Fe1 Li2 Te2 (P4̄m2), (001) in-plane biaxial strain of -0.5% by GGA-PBEsol (remark: not the ground state) → cell volume per atom 24.3 Å³/atom